DFT results

[RPBE//rev-vdW-DF2] dissociation of adsorbed AlBrI₂ into AlBrI* and I* on Al-terminated Al₃Ta(110): activation barrier relative to the adsorbed reactant = 0.27 eV, E_TS relative to the gas-phase reactant = -1.30 eV